| compound | theory | Si-Cl bond length to the leaving ligand in the reactant [Å] | total Wiberg-Mayer bond order to the dissociating ligand | compliance-based force constant of the bond that breaks [N/m] | net Bader charge on the leaving group in the reactant [e] | electronic bond dissociation energy without fragment relaxation [kJ/mol] |
|---|---|---|---|---|---|---|
| gas-phase reaction SiCl(NMe2)3 → Si(NMe2)3 + Cl | PBE0-D3(BJ) | 2.093 | 0.78 | 212 | -0.80 | 499 |
| gas-phase reaction SiCl2(OiPr)2 → SiCl(OiPr)2 + Cl | PBE0-D3(BJ) | 2.051 | 0.85 | 270 | -0.77 | 484 |